Calculated properties

Within HSE12s, a (100)-oriented surface of In2Ga2AlSb5 (indium gallium aluminum antimonide) (No. 119) (6.7 Å thick layer) is found to have a calculated VBM–CBM gap of 0.4 eV.

Pb4SSe2Te (No. 123) was studied in DFT-HSE06, where its calculated VBM–CBM gap equals 0.5 eV.

Within DFT-r2SCAN, a (10-11)-oriented surface of Mo6Ni7 intermetallic (No. 166) (12.1 Å thick layer) is found to have a calculated VBM–CBM gap of 0.0 eV.

A (001)-oriented surface of BaTiS4 (barium titanium sulfide) (No. 15) (11.1 Å thick layer) was studied in DFT-r2SCAN, where its calculated VBM–CBM gap equals 1.5 eV.

Within HSE06+D3(BJ), Ni2SeS3 (P-3m1) is found to have a calculated VBM–CBM gap of 0.0 eV.

In the lab, bulk BaTiO3 (P4mm) shows a band gap of 3.1 eV (bulk). The (001) surface of BaTiO3 (P21/m) (18.9 Å film) was studied in DFT-HSE06, where its calculated VBM–CBM gap equals 5.2 eV.

Within DFT-r2SCAN, a (100) film of CrRh8 (about 8 Å thick ({110} on the underlying cubic axes)) is found to have a calculated VBM–CBM gap of 0.0 eV.

A (110)-oriented surface of AuAg5 intermetallic (No. 123) (8.2 Å thick layer) was studied in TM, where its calculated VBM–CBM gap equals 0.0 eV.

Within HISS, CaHgBr2 (calcium mercury bromide) (No. 166) is found to have a calculated VBM–CBM gap of 4.0 eV.

A (100)-oriented surface of Zr3S (zirconium sulfide) (No. 82) (10.7 Å thick layer) was studied in DFT-HSE06, where its calculated VBM–CBM gap equals 0.0 eV.

Sr2CaIn4O9 (strontium calcium indium oxide) (No. 155) was studied in DFT-r2SCAN, where its calculated VBM–CBM gap equals 2.2 eV.

Within DFT-PBEsol, YBi3Mo4N12 (yttrium bismuth molybdenum nitride) (No. 5) is found to have a calculated VBM–CBM gap of 1.0 eV.

InBiS2 (indium bismuth sulfide) (No. 8) was studied in optB86b-vdW, where its calculated VBM–CBM gap equals 0.8 eV.

A sheet of PbZnSe2 (P63mc) (1 layer) was studied in GW (G0W0@HSE06), where its calculated VBM–CBM gap equals 1.6 eV.

Within DFT-HSE06, a (010)-oriented surface of Rb2CuVS4 (rubidium copper vanadium sulfide) (No. 70) (13.2 Å thick layer) is found to have a calculated VBM–CBM gap of 1.8 eV.

Within N12, a (11-20) thin film of Hf4InC2Sb (thickness t ≈ 8 Å (ordered-cell indices), As substitution at the outermost Sb sites) is found to have a calculated VBM–CBM gap of 0.0 eV.

TiSnS4 (titanium tin sulfide) (No. 14) was studied in HISS (remark: doubtful), where its calculated VBM–CBM gap equals 0.4 eV.

Within DFT-HSE06, cesium magnesium bromide (10-10) (No. 194) (6.5 Å thick layer) is found to have a calculated VBM–CBM gap of 5.4 eV.

Within DFT-HSE06, Y5P4S (110) (No. 87) (12.5 Å thick layer) is found to have a calculated VBM–CBM gap of 0.0 eV.

A (100)-oriented surface of W3Al8 intermetallic (No. 12) (8.9 Å thick layer) was studied in DFT-HSE06, where its calculated VBM–CBM gap equals 0.0 eV.

A (110)-oriented surface of Y2PtAl intermetallic (No. 123) (5.0 Å thick layer) was studied in DFT-r2SCAN, where its calculated VBM–CBM gap equals 0.0 eV.

Cd2HgS2Te (I-4m2) was studied in DFT (LDA), where its calculated VBM–CBM gap equals 0.0 eV.

Rh2Sb (rhodium antimonide) (No. 62) was studied in rev-vdW-DF2, where its calculated VBM–CBM gap equals 0.0 eV.

In experiments on Ga2Se3 (Cc), the band gap is 2.04 eV (β, 77 K, indirect, electroabsorption). beta-gallium(III) selenide was studied in DFT-HSE06, where its calculated VBM–CBM gap equals 2.1 eV.

In8NAs7 (No. 146) was studied in DFT-r2SCAN, where its calculated VBM–CBM gap equals 0.0 eV.

Within HISS+SOC, a (001)-oriented surface of YMoN3 (yttrium molybdenum nitride) (No. 15) (5.8 Å thick layer) is found to have a calculated VBM–CBM gap of 2.9 eV.

Sc5GaTe4 (scandium gallium telluride) (No. 87) was studied in mBEEF, where its calculated VBM–CBM gap equals 0.0 eV.

Within HISS, Cr2Co5Ir intermetallic (No. 139) (remark: doubtful: the cell isn't fully relaxed) is found to have a calculated VBM–CBM gap of 0.0 eV.

The (11-20) surface of IrB3 (P-6m2) (5.8 Å film) was studied in r2SCAN+D3(BJ)+SOC, where its calculated VBM–CBM gap equals 0.0 eV.

Within DFT-HSE06, a (010)-oriented surface of Pb2HgS3 (lead mercury sulfide) (No. 12) (14.8 Å thick layer) is found to have a calculated VBM–CBM gap of 1.4 eV.

Within HISS, WSi2C3 (010) (No. 44) (14.3 Å thick layer) is found to have a calculated VBM–CBM gap of 0.0 eV.

Within TASK, Na4MgSiGeSe6 (No. 1) is found to have a calculated VBM–CBM gap of 3.5 eV.